Computed values

[LAK on r²SCAN geometries] amorphous InGaZnO4 generated with a cooling rate of 270 K/ps, Zn atom (bonded to 4 O; 2.81 Å from the defect) at an O vacancy holding one H (charge -1; as H on metal; the missing O was bonded to 2 In and 2 Zn; nearest metals Zn at 1.9 Å, In at 2.0 Å, In at 2.5 Å, Zn at 2.8 Å and In at 3.5 Å) (remark: such values missed their lab check; a learned potential made the glass; metals trap two of the electrons, and in HSE06 such forms are almost never as stable as charge +1; includes a lasting rearrangement of the glass): nuclear quadrupole coupling constant C_Q of ⁶⁷Zn = -9.9 MHz